Crystal, Symmetry, System, expt., Theory, Remark, Result
Ga2SbBi, P4mm, -, -, PBE+D3(BJ), -, formation energy 0.0 eV/atom
Mo3ReS8, Pmm2, "+1% uniaxial strain along [001], other dimensions held", -, GFN1-xTB (tight binding), doubtful: it relaxed to a cell whose proportions differ from the given one's by over 8%, "density of states within about 0.4 eV of the Fermi level 0.233 states/eV per atom; energy relative to the unstrained cell 0.637 meV/atom; uniaxial stress, positive in tension 1.242 GPa"
mercuric telluride (HgTe), P3221, -, HgTe (F-43m): Debye temperature 141.5 K, DFT (r2SCAN), -, elastic Debye temperature 111.8 K
NbWMoSi6, Imm2, at 2 GPa, -, DFT (r2SCAN), -, volume 14 Å³/atom